Calculated properties

Calculations on Ti(Hf)–v(O) in monoclinic hafnium oxide (charge -1, spin 1/2, on the O site with 3 Hf at a mean 2.08 Å, about C1 symmetry, nucleus: Hf with 6 O at 2.03 to 2.28 Å, 3.79 Å from the atom with the most spin) with PBEsol on HSE06 geometries (remark: hardly checked against measurements for such a metal; the isotropic part lacks core polarization) yield a Hf-177 isotropic HFCC of -48.0 MHz and an axial part (A∥ − A_iso)/2 of the ¹⁷⁷Hf hyperfine tensor of -2.07 MHz.
Calculations on the point defect F(O) in hafnon (hafnium silicate) (charge 0, spin 1/2, about Cs symmetry, nucleus: Hf with 8 O at 2.11 to 2.26 Å, 4.82 Å from the atom with the most spin) with PBEsol on HSE06 geometries (remark: this charge is never the stable one; the isotropic part lacks core polarization) yield a Hf-177 isotropic HFCC of 20.4 MHz and an axial part (A∥ − A_iso)/2 of the ¹⁷⁷Hf hyperfine tensor of 1.39 MHz.
Calculations on La on Hf's site in HfZrO4 (Pc) (polar orthorhombic phase, Hf and Zr in alternate (001) planes, charge +1, spin 1, about C1 symmetry, nucleus: Hf with 7 O at 2.01 to 2.24 Å, 2.2 Å from the atom with the most spin) with DD-PBE0 on HSE06 geometries (remark: a lower, rearranged state exists; the defect's images may have set the spin's place; the isotropic part lacks core polarization) yield a Hf-177 isotropic HFCC of -10.9 MHz and an axial part (A∥ − A_iso)/2 of the ¹⁷⁷Hf hyperfine tensor of -0.37 MHz.